Computed values

crystal	space group	case	theory	remark	result
In2N4ScY	R3m, rhombohedral	[0001] axis strained uniaxially by -2%	hybrid DFT (HSE06)	-	theoretical Eg^dir 2.616 eV
MoN	P63/mmc, hexagonal	+2.4% (10-10) biaxial strain	rev-vdW-DF2	-	DOS near EF (about ±0.2 eV) 0.415 states/eV per atom
Mg5ZnO6	P-6m2	+2% biaxial strain in the (11-20) plane	DFT (PBEsol)	-	softest optical mode frequency at q = 0 (negative if unstable) 110.9 cm-1; average lattice thermal conductivity at 300 K 23.43 W/m·K; in-plane (⊥ c) lattice thermal conductivity at 300 K 23.91 W/m·K; lattice thermal conductivity in the c direction at 300 K 22.45 W/m·K; κl,avg (300 K, no isotope scattering) 24.24 W/m·K
wurtz-stannite Ag2S4SiZn	-	-	r2SCAN+D3(BJ)	-	ΔHf -0.65 eV atom⁻¹
Cd3Ga2	P-3m1, trigonal	-	HISS+SOC	-	DOS near EF (about ±0.2 eV) 0.246 states/eV per atom; single-crystal elastic constant C11 50.65 GPa; single-crystal elastic constant C12 44.45 GPa; single-crystal elastic constant C13 40.21 GPa; single-crystal elastic constant C33 51.69 GPa; single-crystal elastic constant C44 -8.06 GPa
AlAsGaSb	Pmc21, orthorhombic	-	PET-MAD-S 1.6+D3(BJ) (machine-learned potential)	without LO-TO splitting	highest-frequency Γ mode without LO–TO splitting 362 cm-1
O3ScY	Imma, orthorhombic	-	DFT (PBEsol)	-	ΔE relative to Pnma 63.19 meV per atom
As2CaSi	I-42d, tetragonal	-	TM	-	theoretical band-gap energy 0.75 eV
Ge4PbS2Se3	R3m, rhombohedral	-	PET-OMAD-S (machine-learned potential)	-	ΔHf -0.30 eV atom⁻¹
BiHf2NaO6	R3, rhombohedral	[11-20] axis strained uniaxially by +2%	hybrid DFT (HSE06)	-	theoretical band-gap energy 4.46 eV
HPRa	R3m, rhombohedral	-	DFT (PBEsol)	doubtful: two programs disagree under PBEsol	frequency of the highest optical mode at Γ in the computed cell 2114 cm-1
N6Ta4VZr	P-6, hexagonal	-	MACE-MPA-0 (machine-learned potential)	-	Voigt–Reuss–Hill shear modulus 78.92 GPa; E_Hill 213.0 GPa; single-crystal elastic constant C11 337.9 GPa; single-crystal elastic constant C12 229.5 GPa; single-crystal elastic constant C13 143.3 GPa; single-crystal elastic constant C33 414.3 GPa
K2MgTe4Ti	I-42m, tetragonal	-	PET-OMAD-S (machine-learned potential)	-	Voigt–Reuss–Hill shear modulus 10.78 GPa; E_Hill 27.33 GPa; single-crystal elastic constant C11 31.16 GPa; single-crystal elastic constant C12 10.57 GPa; single-crystal elastic constant C13 11.17 GPa; single-crystal elastic constant C33 53.45 GPa
As2CuGa3Te2	P-4m2, tetragonal	-	HISS	-	average volume per atom 24.7 Å³/atom
2H-S2W	-	shear strain of +4.5% between the [0001] and [1-100] directions	rev-vdW-DF2	-	E_strain 1.868 meV per atom; shear stress component 0.666 GPa
AsInS4	I-4, tetragonal	-	r2SCAN+D4	without LO-TO splitting	highest-frequency Γ mode without LO–TO splitting 412 cm-1